amorphous indium gallium oxide with an atomic In:Ga ratio of 1:5, O atom (bonded to 1 In and 2 Ga; 3.37 Å from the defect) at interstitial H (charge -1; as H on metal; nearest metals Ga at 1.6 Å, In at 2.3 Å, Ga at 3.0 Å, In at 3.1 Å and Ga at 3.2 Å)
functional: LAK on r2SCAN geometries
remark: such values missed their lab check; a learned potential made the glass; usually not the lowest form at this charge
C_Q(¹⁷O): 4.80 MHz

Co atom dissolved interstitially in amorphous La2O3, charge +1, Fermi level at mid-gap, mean over cells' lowest sites
functional: PBEsol on r2SCAN geometries
remark: not checked against measurements; a learned potential made the glass; the glass settled further in some cells; this method may prefer other sites
formation energy in the Co-rich limit (bulk Co reference): 0.68 eV
formation energy with μ_Co set to the energy of an isolated Co atom: -5.14 eV

3C-CSi, Ta_Si, charge +1
functional: PBEsol (partly with r2SCAN force constants) + T-matrix
remark: not checked against measurements; the defect's scattering is probably a little low; a charged defect's resonance can depend on the cell's size; from a small supercell, whose images affect the defect strongly
lowest resonance frequency in phonon scattering from the phase shifts, including broad resonances: 3.8 THz

zinc-blende Si0.5Ge0.5, Ni_Si, an ordered alloy, charge +1, spin 1/2, about C3v symmetry, nucleus: Ge with 1 Ni at 2.31 Å and 3 Si at 2.41 Å, 2.31 Å from the atom with the most spin
functional: PBEsol on HSE06 geometries
remark: sensitive to the k-mesh; rough, as it's sensitive to the k-mesh; the isotropic part lacks core polarization
isotropic hyperfine coupling A_iso of the ⁷³Ge nucleus: -49.2 MHz
b(⁷³Ge) (hyperfine tensor with A∥ = a + 2b): -7.35 MHz